First-principles data

Crystal  Symmetry  System  Functional  Remark  Result  lab value
BaAlSi  P-6m2  (0001)-plane biaxial strain: -1%  r²SCAN  -  lattice constant a 4.259 Å; lattice constant c 5.238 Å; density 3.883 g/cm³; mean distance to the nearest neighbour 2.837 Å; shortest distance from Al to its first shell of neighbours 2.459 Å; longest distance from Al to its first shell of neighbours 2.459 Å  -
fcc Pt  -  -  PET-OMat-S (machine-learned potential)  -  shear modulus (Hill average) 46.08 GPa; Young's modulus (Hill average) 130.3 GPa; elastic constant C11 277.2 GPa; elastic constant C12 237.2 GPa; elastic constant C44 79.71 GPa; Poisson's ratio (Hill average) 0.413  shear modulus 63 GPa, Young's modulus 168 GPa (fcc), C11 346.7 GPa (fcc, 298 K), C12 250.7 GPa (fcc, 298 K), C44 76.5 GPa (single crystal, 300 K), Poisson's ratio 0.38 (fcc)
CdV2SnO6  R3  -  PET-OMat-S (machine-learned potential)  without LO-TO splitting  highest zone-center phonon frequency 589 cm⁻¹  -
Fe2BiAsO6  R3  -  PET-OMat-S (machine-learned potential)  -  volume 13.5 Å³ per atom  -